DFT results

According to rigid-ion Morse (force field), the (001) facet of zirconium tin oxide ZrSnO<sub>4</sub> (#141) (5.2 Å film) has a surface formation energy of 3.2 J/m².
According to DFT-PBE, manganese at the lithium position in LiH<sub>2</sub>N (#138) (25% Mn) (remark: doubtful: the moment doesn't fit the electron count, so bands are partly filled on this k-mesh) has a total spin moment per cell of 4.254 Bohr magnetons and a maximum site-projected spin moment of 3.927 Bohr magnetons.
At the DFT-PBEsol level, the (100) facet of Si<sub>3</sub>CGe<sub>2</sub> (#44) (7.2 Å film) shows a mean NN distance of 2.028 Å, a distance between the top and bottom atomic planes of the slab of 6.120 Å and a min. internuclear distance of 1.797 Å.
According to HSE03, ilmenite-type MnSnO<sub>3</sub> (#148) has a calculated largest E<sub>g</sub> near the Fermi energy of 2.158 eV, a calculated electronic gap between occupied and empty levels of 2.158 eV and a maximum site-projected spin moment of 4.203 Bohr magnetons.
According to DFT-r2SCAN, a neutral gallium-on-hafnium antisite defect in Hf-Ti-Ga compound Hf<sub>3</sub>Ti<sub>2</sub>Ga<sub>3</sub> (#193) (32-atom cell) has a density of states within about 0.4 eV of the Fermi energy of 0.733 states/eV per atom.
According to HSE06@PBE, ordered Ge<sub>1.5</sub>Si<sub>1.5</sub>N<sub>4</sub> (#146) has a calculated largest E<sub>g</sub> near the Fermi energy of 4.611 eV and a calculated electronic gap between occupied and empty levels of 4.611 eV.
At the DFT-r2SCAN level, arsenic at the silicon position (next to 6 Ni and 4 Si) in ordered NiGe<sub>0.25</sub>Si<sub>0.75</sub> (#25) (16.7% As) shows a lattice constant a of 3.213 Å, a b of 6.414 Å, a cell parameter along the c axis of 4.689 Å, a mean dopant-site bond length (CN = 10) of 2.543 Å and a volumetric strain based on volume per atom of 2.549 %.
At the DFT-PBEsol level, the sodium molybdenum tungsten oxide Na<sub>4</sub>MoWO<sub>8</sub> (#216) shows a mean high-frequency relative permittivity of 2.903, a long-wavelength refractive index n<sub>∞</sub> averaged over polarisation directions of 1.704 and an optical birefringence (extraordinary minus ordinary) of 0.000.
According to MACE-MPA-0 (machine-learned potential), a neutral hafnium vacancy defect in hafnium tantalum niobium carbide HfTa<sub>2</sub>NbC<sub>4</sub> (#139) (32-atom cell, from the pure elements) has a formation energy of 5.9 eV.
At the DFT-PBEsol level, a slab cut parallel to the (110) plane of Ac (about 10 Å thick, with Y for the outermost Ac) shows a density of states within about 0.2 eV of the Fermi energy of 1.878 states/eV per atom.
At the DFT-PBE level, the (11-20) facet of scandium aluminum oxide ScAlO<sub>3</sub> (#161) (7.7 Å film) shows a calculated bandgap energy of 3.7 eV.
According to DFT-PBEsol, the (11-20) facet of ordered In<sub>0.8</sub>Ga<sub>0.2</sub>As (#160) (6.4 Å film) has an electron affinity of 4.6 eV.